First-principles data

Calculations on C substituting for Ge in SnGeSi (space group I-4m2) (10% C) with HSE06 hybrid DFT yield a calculated largest energy gap near the Fermi level of 0.626 eV and a calculated electronic gap between occupied and empty levels of 0.626 eV.
With r2SCAN meta-GGA, we obtain for the point defect Nb_Al^{0} (site 3 of 6) in Al6Ni3NbTa2 (space group Cm) (36-atom supercell) (remark: doubtful: a label or description may not fit the structure that was computed) an average outward displacement of the defect's nearest neighbors of 0.130 Å.
Calculations on Mg3BN3(110) (space group P4/mmm) (10.9-Å-thick slab) with TPSS yield an ionisation energy of 3.67 eV.
Calculations on CrTi2N3 (space group C2/m) with r²SCAN+rVV10 (remark: doubtful: it includes the strain energy of another functional's geometry) yield an E_form of -1.63 eV/atom.
With PET-MAD-S 1.6 (machine-learned potential), we obtain for the point defect V_W^{0} (next to 6 C) in WTaCN (space group P-6m2) (32-atom simulation cell, with respect to the elemental phases) an energy of formation of 5.71 eV.
With DFT (PBEsol), we obtain for CaY2Au3 (space group P4/mmm) a DOS within ~0.2 eV of EF of 0.666 states/eV per atom.
Calculations on a free-standing 2D crystal of RhPoBr (space group C2/m) (1 ML) with rVV10 yield an ionisation energy of 5.23 eV.
With r2SCAN meta-GGA, we obtain for the point defect N_O (site 5 of 5) in NiBa2Te4O10Cl2 (space group P-1) (1/20 substitution) a total spin moment per cell of 3 μB and a maximum atom-resolved spin moment of 1.631 μB.
Calculations on P substituting for S (next to 2 Mo and 1 Zr) in Zr2WMoS8 (space group Pmm2) (1 in 16) with r2SCAN meta-GGA yield a DOS within ~0.4 eV of EF of 0.434 states/eV per atom.
Calculations on SnGaTi4 (space group P-6m2) with DFT-LDA yield a DOS within ~0.4 eV of EF of 1.046 states/eV per atom.
Calculations on the point defect Hf_Zr in PdPtZr6 (space group Pm-3) (1/24 substitution) with r2SCAN meta-GGA yield a substitution energy of 0.06 eV.
Calculations on Ca4GeP (space group P4/mmm) with DFT (PBEsol) yield a DOS within ~0.4 eV of EF of 0.389 states/eV per atom.
With DFT (PBEsol), we obtain for ordered Sc3Cu2Al0.5In0.5 (space group I4/mmm) an average volume per atom of 17.8 A^3/atom.
Calculations on the point defect V_Al^{0} in AlFe2Mn (space group F-43m) (32-atom supercell) with rMS-RPBEl (remark: doubtful) yield a DOS within ~0.4 eV of EF of 0.880 states/eV per atom, a spin polarisation in the vicinity of the Fermi level of -8.08 %, a total spin moment per cell of 8.345 μB and a maximum atom-resolved spin moment of 3.487 μB.
Calculations on Ru substituting for Fe in MnFe2Ni2 (space group R-3m) (1 in 14) with r2SCAN meta-GGA (remark: doubtful) yield a total spin moment per cell of 74.86 μB.
With vdW-DF-cx, we obtain for the point defect Sc_i^{0} in UScCsSe5 (space group Cmcm) (32-atom supercell) a DOS within ~0.4 eV of EF of 0.895 states/eV per atom, a spin polarisation in the vicinity of the Fermi level of 72.42 %, a total spin moment per cell of 10.58 μB and a maximum atom-resolved spin moment of 2.363 μB.
With vdW-DF-cx, we obtain for TiCo6P4 (space group P-6m2) a DOS within ~0.4 eV of EF of 0.798 states/eV per atom.
Calculations on Rh3Ir(110) (space group Pmmm) (4.4-Å-thick slab) with SOGGA yield a calculated energy band gap of 0.00 eV.
With rVV10, we obtain for the point defect V_S^{0} in Pt3TeSSe4 (space group P3m1) (36-atom supercell) a DOS within ~0.4 eV of EF of 0.324 states/eV per atom.
Calculations on the (101) surface of Ag2CdI4 (space group I-42m) (17.0 Å film) with r2SCAN meta-GGA yield an electron affinity (EA) of 3.79 eV.
With DFT (PBEsol), we obtain for Cu3YP2 (space group C2/m) a lowest optical-branch frequency at the BZ center (negative for an imaginary mode) of 69.65 cm^-1.
With HSE06 hybrid DFT, we obtain for NbZrCAs (space group P-3m1) (remark: doubtful: it includes the strain energy of another functional's geometry) an E_form of -1.02 eV/atom.
With r2SCAN meta-GGA, we obtain for AuPd8Ca3 (space group Cm) a unit-cell edge length a of 9.275 Å, a unit-cell parameter b of 5.355 Å and a c-axis length of 9.298 Å.
Calculations on the point defect V_Ga^{0} in ordered Ba0.5Sr0.5PdGa (space group P-3m1) (24-atom simulation cell, with respect to the elemental phases) with HSE06 hybrid DFT (remark: doubtful: it includes the strain energy of another functional's geometry) yield an energy of formation of 0.92 eV.
With MS1, we obtain for the point defect C_i^{0} in Pd4Pt4Fe (space group I4/mmm) (27-atom supercell) a DOS within ~0.4 eV of EF of 0.890 states/eV per atom, a spin polarisation in the vicinity of the Fermi level of -14.41 % and a maximum atom-resolved spin moment of 3.478 μB.
With TM, we obtain for Ga2Au3AgTi2 (space group P4mm) (remark: doubtful: it includes the strain energy of another functional's geometry) an E_form of -0.22 eV/atom.
With r2SCAN meta-GGA, we obtain for the point defect Cu_Ag in AgAu3Cs4 (space group Pmm2) (1/4 substitution) a substitution energy of 0.60 eV.
In experiments on NbLa3O7 (phase not stated), the band gap is 3.9 eV (powder). Calculations on NbLa3O7 (space group Cmcm) with HSE06 hybrid DFT yield a calculated energy band gap of 4.47 eV.
With HISS, we obtain for InScYN3(010) (space group Pmmn) (7.1-Å-thick slab) an ionisation energy of 4.54 eV.
With r2SCAN meta-GGA, we obtain for RhNiCo2W2 (space group C2) an E_form of 0.09 eV/atom.
Calculations on the point defect Zn_Ag in HgAg2O4 (space group I41/a) (1/8 substitution) with r²SCAN+D4 (remark: doubtful) yield a calculated largest energy gap near the Fermi level of 0.494 eV.
With AM05, we obtain for LaZn2GeC (space group Cmcm) an E_form of -0.04 eV/atom.